DFT results

According to DFT-PBEsol, MgB2ZrO6 (space group R-3) has an electron effective mass of 2.32 m_e.

According to DFT-PBEsol, GeSi3O8 (space group Cmmm) (+1.5% equibiaxial strain in (001)) has an electron effective mass of 0.41 m_e.

According to DFT-PBEsol, Ba2LaNbO6 (space group C2/m) (-3% equibiaxial strain in (100)) (remark: doubtful) has an electron effective mass of 0.77 m_e.

According to DFT-PBE, Sn2GeSi3N8 (space group Pm) (-3% equibiaxial strain in (010)) has an electron effective mass of 0.33 m_e.

According to optB88-vdW, GeSi3C3Sn (space group C2) (+4.5% equibiaxial strain in (001), other strain components zero) has an electron effective mass of 0.23 m_e.

According to DFT-PBE, cubic CsSnBr3 (space group Pm-3m) (+2% uniaxial strain along [110]) has an electron effective mass of 0.15 m_e.

At the DFT-r2SCAN level, InBr3 (space group R-3c) shows an electron effective mass of 0.33 m_e.

At the DFT-r2SCAN level, a sheet of In5GaSe6 shows an electron effective mass of 0.19 m_e.